Computed values

When the reaction AlH2(dmap)* → AlH(dmap)* + H* on Al-terminated θ-CuAl2(001) (dmap: 1-dimethylamino-2-propoxide) is calculated with r²SCAN+rVV10//rev-vdW-DF2 (remark: this method puts whole depositions too far uphill), the reaction energy with each species adsorbed separately is 0.40 eV.
We ran optB88-vdW//rev-vdW-DF2 on c-[C(CCH₂)CHCH(O)CHCHCH]* + O* → c-[C(CCH)CHCH(O)CHCHCH]* + OH* on Mo(111) (remark: not checked against measurements) and found that its reaction energy with each species adsorbed separately is 0.46 eV.
When the step in which adsorbed RhF₆ and adsorbed H react to give adsorbed RhF₅ and adsorbed HF on Rh(111) is calculated with r²SCAN+rVV10//rev-vdW-DF2 (remark: this method puts whole depositions too far uphill; the energy of spin polarization is rev-vdW-DF2's; the slab's lower magnetic state isn't used), the reaction energy with each species adsorbed separately is -1.15 eV.
We ran r²SCAN+rVV10 on the reaction H(g) + H* → H2(g) (abstraction by a radical) at a surface Si atom on Si(111)-H surface (surface supercell of 1.15 nm²) (remark: not checked against measurements) and found that its reaction energy from separated reactants to separated products is -1.18 eV, its E(adsorbed products) − E(separated reactants), before desorption is -1.20 eV and its desorption energy of the volatile product is 0.03 eV.
When the reaction MoO2Cl2 → MoO2Cl2* (in which the surface's O-Si bond parts) at a full inhibitor layer of aniline (bound by aniline → C6H6N* + H*; 1.4 per nm²), less one molecule per cell, on SiO₂ (amorphous, dried, strained exposed Si, 1.4 free OH/nm²) (supercell area of 1.45 nm²) is calculated with HSE06-D3(BJ)//r²SCAN+rVV10 (remark: not checked against measurements; one patch of a glass that a learned potential made; the slab has a lower form), the energy of the adsorbed products relative to the separated reactants is -2.22 eV.
When the reaction ZrCpCl2* → ZrCl2* + (Cp)* on Si-terminated ZrSi2(021) (axes c < a < b) is calculated with optB88-vdW//rev-vdW-DF2 (remark: this method puts whole depositions too far uphill), the reaction energy with each species adsorbed separately is 1.12 eV.
When TiF₄(ad) + Al(CH₃CH(CH₂)CH₃)3(ad) → TiF₃(ad) + Al(CH₃CH(CH₂)CH₃)3F(ad) on Al₃Ti(110) (Al-terminated) is calculated with RPBE//rev-vdW-DF2 (remark: this method puts whole depositions too far uphill), the reaction energy with each species adsorbed separately is 0.09 eV.
We ran optB88-vdW//r²SCAN+rVV10 on the reaction [C6H15O3Si]* + Ru(EtCp)2 → EtCp* + [C6H15O3Si]Ru(EtCp)* (Ru(EtCp)2 = bis(ethylcyclopentadienyl)ruthenium) at a full inhibitor layer of trimethoxy(propyl)silane (bound by Si(nPr)(OMe)3 → SiC6H15O3* + ½ H2; 1.9 per nm²) on clean Ru(0001) surface (supercell area of 1.57 nm²) (remark: not checked against measurements) and found that its energy of the adsorbed products relative to the separated reactants is 1.97 eV.